First-principles data

| formula | functional | fraction of atoms exchanged into the seed layer [%] |
|---|---|---|
| Pd on Pd(100) at −2% strain, at 505 K and 0.5 ML/s | PBE hop and exchange barriers with kinetic Monte Carlo | 0.0 |
| Au/Pd(100) system at a strain of −2%, a growth temperature of 273 K and a deposition flux of 0.0014 monolayers/s | PBE hop and exchange barriers with kinetic Monte Carlo | 0.0 |